First-principles data

formula & system & functional & lav(Hf), domain interior [angstrom] & lav(Y), domain interior [angstrom] & lav(Nb), domain interior [angstrom] & mean Hf bond length at the domain wall [angstrom] \\
\hline
180° domain wall on (010) in polar orthorhombic (Pca21) Hf0.944Y0.028Nb0.028O2 & tetragonal order parameter not reversed, polar layers in phase, one randomly generated arrangement with 216 sites & r2SCAN+rVV10 & 2.145 & 2.270 & 2.072 & 2.150 \\